Calculated properties

ZrMoS2Te2 in P-6m2 was studied in PET-MAD-S 1.6 (machine-learned potential) (remark: doubtful: it includes the strain energy of another functional's geometry), where its formation energy equals -0.73 eV per atom.
B2CSe in I-42d was studied in AM05, where its hole mass (harmonic mean over directions) equals 0.343 m_e.
MgAl2GeO6 in R3 was studied in PBEsol, where its elastic constant C33 equals 389.0 GPa, its elastic constant C44 equals 116.1 GPa, its Poisson's ratio (Hill average) equals 0.253, its longitudinal speed of sound in a polycrystal equals 9.196 km/s, its transverse speed of sound in a polycrystal equals 5.288 km/s and its elastic Debye temperature equals 837.4 K.
Co2RuSi2 in R3m was studied in PET-OMat-S (machine-learned potential), where its bulk modulus equals 205 GPa.